DFT results

When CaRuAsF (P4/nmm) is calculated with DFT-r2SCAN, the nearest neighbours (Ca–F) is 2.36 Å and the nearest neighbours (Ru–As) is 2.42 Å.
When LaMg₆Ge₂ (P4/mmm, No. 123) is calculated with DFT-r2SCAN, the states at the Fermi level per eV per atom of its element (La 5d) is 0.52, the states at the Fermi level per eV per atom of its element (La 4f) is 0.082, the states at the Fermi level per eV per atom of its element (Ge 4s) is 0.045 and the states at the Fermi level per eV per atom of its element (Ge 4p) is 0.21.
We ran r²SCAN+rVV10 on Eu₁₁Zn₆As₁₂ (C2/m, No. 12) and found that its magnetic moment is 2.65 μB per atom.
We ran DFT-r2SCAN on La₃Ga₂ (C2/c, No. 15) and found that its log moment slope with log volume is 1.60 and its hydrostatic bulk modulus is 48.6 GPa.
When Ag₃IF₂ (C2/m, No. 12) is calculated with DFT-r2SCAN, the electron density of states mass is 0.30 m_e, the effective density of conduction states at 300 K is 4.1e+18 per cm³, the distance to the next conduction band is 1.72 eV, the hole mass is 3.6 m_e, the hole density of states mass is 7.3 m_e and the effective density of valence states at 300 K is 4.9e+20 per cm³.
We ran r²SCAN+U on Cu₃B₆O₁₂·H₂O (Fdd2, No. 43) and found that its electrons per atom (filled shells, O 2p) is 5.0 and its band centre from the valence band top (filled shells, O 2p) is -3.68 eV.
We ran DFT-r2SCAN on Sc₆GeTe₂Se₃ (C2/m, No. 12) and found that its interband ε2 (3 eV) is 6.8 and its interband ε2 (5 eV) is 8.3.
We ran r²SCAN+rVV10 on C₁₂H₉ClFNO₃ (P1̄, No. 2) and found that its field gradient Vzz (N) is -5.27 ×10²¹ V/m², its field gradient's asymmetry (N) is 0.18, its quadrupole coupling size (N) is 2.61 MHz, its highest NQR line (N) is 2.07 MHz, its field gradient Vzz (Cl) is 36.7 ×10²¹ V/m² and its field gradient's asymmetry (Cl) is 0.18.
When Y₂Pt₃AgAl₄ (P4̄m2, No. 115) is calculated with DFT-r2SCAN, the colour CIELAB (L*) is 82, the colour CIELAB (a*) is 1, the colour CIELAB (b*) is 8 and the colour CIELAB (C*) is 8.
When FeAlSi₂ (Cmcm, No. 63) is calculated with DFT-r2SCAN, the bulk modulus is 164 GPa.
We ran DFT-r2SCAN on La₃Zn₂In (P4/mmm, No. 123) and found that its mean Bader charge (La) is 1.14 e, its mean Bader charge (Zn) is -1.13 e and its mean Bader charge (In) is -1.15 e.
When the 155Gd Mössbauer resonance in Gd₆FeBi₂ (P6̄2m, No. 189) is calculated with r²SCAN+rVV10, the mean isomer shift against a source in SmPd3 is 0.33 mm/s.
When MgP₄O₁₁ (Cmce, No. 64) is calculated with r²SCAN shifted to the HSE06 gap, the refractive index at long wavelengths is 1.53, the electronic permittivity is 2.34, the refractive index at 589 nm is 1.54, the birefringence at long wavelengths is 0.022, the birefringence at 589 nm is 0.023 and the Abbe number is 84.
We ran r²SCAN+rVV10 on La₃ZnO (Cmcm, No. 63) and found that its interband ε2 (3 eV) is 4.9 and its interband ε2 (5 eV) is 5.3.
When Mg₇Ga₅Sn (Imm2, No. 44) is calculated with DFT-r2SCAN, the interband ε2 (0.5 eV) is 204, the interband ε2 (0.75 eV) is 118, the interband ε2 (1 eV) is 88, the interband ε2 (1.25 eV) is 58, the interband ε2 (1.5 eV) is 39 and the interband ε2 (2 eV) is 20.
When HgAuO₂ (P1̄, No. 2) is calculated with r²SCAN shifted to the HSE06 gap, the calculated onset above band gap is 0.65 eV, the onset of direct absorption at 10 per μm is 2.54 eV, the direct absorption at 589 nm is 4.1 per μm and the efficiency of an ideal solar cell 0.5 μm thick by direct absorption is 14.2 %.